Compound & Space group & Case & experimental value & Functional & Remark & Calculated bandgap energy [eV] \\
\hline
Ag1 Li1 Se1 & P4/nmm & +1% biaxial strain in the (001) plane & - & PBE0 & - & 1.8 \\
As1 Ga1 In1 P1 & Pmm2 & - & - & HSE03 & - & 0.7 \\
Cu1 H2 K1 O2 & C2 & - & - & HSE06 hybrid DFT & - & 4.1 \\
Mo1 Se1 Te1 & P$\bar{6}$m2 & +1% biaxial strain in the (0001) plane & - & PBE0@PBE & - & 1.6 \\
YScN2 & P3m1 & +3% uniaxial strain along [0001] & - & DFT (PBE) & doubtful: the gap is so narrow that the bands may be crossed or inverted & 0.0 \\
Ba2CuSe3 & P-6 & - & - & r²SCAN+SOC & - & 0.0 \\
ZnSiPBi & R3m & at 0.5 GPa & - & AM05 & - & 0.0 \\
Nb3 Si1 & I$\bar{4}$ & -0.75% biaxial strain in the (001) plane & unstrained Nb3 Si1 (phase not stated): band gap 0 eV (a metal, no gap) & DFT (PBE) & - & 0.0 \\
Ba1 O2 Pb1 S1 & P4/mmm & at 4.5 GPa & - & revTPSS & - & 0.0 \\
ordered Mg$_{0.4}$Zn$_{0.6}$O & Imm2 & +1.5% biaxial strain in the (010) plane & Mg0.4Zn0.6O (alloy, wurtzite, P63mc): optical gap 4.35 eV (film, 298 K, direct-gap plot, excitonic edge, barrier layer, optical transmittance) & r2SCAN meta-GGA & - & 1.9 \\
Cd1 Ga2 Pb2 & Cmmm & - & - & PBE+D3(BJ) & - & 0.0 \\
Mg2 O4 Si1 & P$\bar{3}$m1 & -1% uniaxial strain along [0001] & unstrained Mg2 O4 Si1 (forsterite, olivine, Pnma): band gap 8.8 eV (approximate) & HSE06@PBE & - & 6.7 \\